First-principles data

Task: estimate the PBE0@PBE result for Bi2GeS7Sb2 (space group P3m1).
Answer: computed smallest direct gap 1.559 eV